Crystal	System	Method	Remark	E_bind (E_F at Si VBM, relative to interstitial H at 5.5 Å depth in Si, positive = bound) [eV]	H binding energy referenced to an interstitial site 5.5 Å inside the Si (Fermi level at the center of the Si bandgap, positive if favorable) [eV]	Energy cost of moving the bound H to an interstitial site 5.5 Å into the Si when the Fermi level lies at the Si conduction band minimum (CBM) [eV]
Si4O5N2/Si(001)	Si dangling bond (backed by three Si, a model of the Pb1 centre) with added H near the interface, z = 1.1 Å into Si, with z = 0 at interface 2	HSE06 hybrid DFT	one site in one model; a lower structure may be missing; this method missed its lab check	1.65	2.34	2.31